{"compound": "ordered In0.875Ga0.125Se", "space_group": "Pm", "system": "substitutional P impurity at the Se site (site 8 of 8), 12.5% P-doped", "method": "r²SCAN+rVV10", "calculated width of the largest electronic gap close to EF [eV]": 0.413, "calculated electronic gap between occupied and empty levels [eV]": 0.000}
{"compound": "Mg3I5Cl", "space_group": "P31m", "method": "r²SCAN+D3(BJ)", "electron effective mass m* [m0]": 0.56}
{"compound": "SiC (carborundum)", "space_group": "P63/mmc", "system": "(10-10) facet, film thickness 12.4 Å", "experimental value": "SiC (phase not stated): mean surface energy 2.8 J/m² (ceramic)", "method": "MACE-MPA-0 (machine-learned potential)", "surface energy γ [J/m2]": 1.66}
{"compound": "Sn4Ge2HfSiO16", "space_group": "Fmmm", "method": "DFT (PBE)", "reciprocal of the direction-averaged inverse hole effective mass [m0]": 1.941, "alloy formation enthalpy from the Pmmm parent compounds Sn2GeSiO8 and Sn2GeHfO8 [meV/atom]": -25.24}